Q: What does r²SCAN give for the (10-10) facet of Ti-Al compound Ti2Al in P-62m (4.3-Å-thick slab)?
A: The DOS within ~0.2 eV of E_F is 0.826 states/eV per atom.

Task: estimate the LDA result for silicon-site copper (Cu_Si) in Fe3Si (iron silicide) in Fm-3m (x_Cu = 25%).
Answer: DOS within ~0.4 eV of E_F 1.131 states/eV per atom, degree of spin polarisation around E_F 11.91 %, total spin moment per cell 19.06 μ_B and largest single-site spin moment (m_max) 2.357 μ_B

Task: estimate the HSE06+SOC result for boron-site chromium (Cr_B) in w-BN (1 of 24 replaced) (remark: doubtful).
Answer: calculated widest gap in the density of states around E_F 2.075 eV
Experimentally, undoped BN (hexagonal, P63/mmc) has a band gap of 5.9 eV.

Q: What does HSE give for tellurium-site iodine (I_Te) in ordered HgS0.5Se0.25Te0.25 in I-42m (1 of 4 replaced)?
A: The calculated E_LUMO − E_HOMO is 0.000 eV.